Calculated properties

Within r2SCAN+U, Co₆O₁₇P₄ in P1̄ is found to have a net magnetic moment of 0.00 μB/atom.
YCoH₃ (yttrium cobalt hydride) in Cmcm was studied in r2SCAN, where its calculated least direct gap equals 0.61 eV.
Within r2SCAN, KCuH₂ (potassium copper hydride) in C2/c is found to have a volume of 15.8 Å³/atom.
BaPd₂Ge₂ (barium palladium germanide) in I4/mmm was studied in r2SCAN, where its bulk modulus equals 50 GPa.
Within PBE, Zr3Ir in I-42m is found to have a density of 9.28 g/cm³, an energy above competing phases of -26 meV/atom, a cohesive energy of 7.01 eV/atom and a states at Fermi level of 1.22 per eV per atom.
Within r2SCAN+U, Cs₃NiO₅C in P1̄ is found to have a density of 4.17 g/cm³ and an energy above competing phases of 26 meV/atom.
Within r2SCAN, YCo₄B (yttrium cobalt boride) in P6/mmm (without spin polarization) is found to have a Young's modulus of 209 GPa.
Cr₈NiZn intermetallic in P4mm was studied in PBE, where its formation energy equals 0.04 eV/atom.
Within r2SCAN, Y₃Fe₂S₈ (yttrium iron sulfide) in R3̄m (remark: the magnetic order is undecided) is found to have a largest atomic moment of 3.58 μB, a magnetisation of 0.34 T, a size of the spin polarisation at Fermi level of 98 % and a lead of parallel spins over the best other order of 0.0 meV per magnetic atom.
Within r2SCAN+U, RbNi₂O₄ (rubidium nickel oxide) in R3̄m is found to have a net magnetic moment of 0.00 μB/atom.
Within r2SCAN, BaCd2Bi2 in Pnma is found to have a density of 7.66 g/cm³, an energy above competing phases of 17 meV/atom, a cohesive energy of 2.29 eV/atom and a states at Fermi level of 0.006 per eV per atom.
Ba₇Hf₂O₁₁ (barium hafnium oxide) in I4/mmm was studied in r2SCAN, where its calculated band gap equals 2.89 eV.
Co2H in Pnnm was studied in r2SCAN, where its largest atomic moment equals 1.70 μB, its magnetisation equals 1.66 T, its size of the spin polarisation at Fermi level equals 64 % and its lead of parallel spins over the best other order equals 144.5 meV per magnetic atom.
KAgS (potassium silver sulfide) in P6₃/mmc was studied in HSEsol, where its calculated band gap equals 1.29 eV.
Cu₂Ba₃S₂F₄ in Cmmm was studied in r2SCAN, where its net magnetic moment equals 0.00 μB/atom.
Within r2SCAN, La₃YO₆ (lanthanum yttrium oxide) in Pm is found to have a density of 6.35 g/cm³, an energy above competing phases of 32 meV/atom and a cohesive energy of 6.99 eV/atom.